First-principles data

Al₁₂Mg₁₆Y (I4̄3m, No. 217); DFT-r2SCAN; optical reflectivity R at 450 nm 81 %; optical reflectivity R at 550 nm 81 %; optical reflectivity R at 633 nm 82 %; optical reflectivity R at 650 nm 81 %